{"formula": "SrSnSe3", "sg": "P63mc", "xc": "MACE-MPA-0 (machine-learned potential)", "remark": "without LO-TO splitting", "top zone-centre optical mode [cm⁻¹]": 201}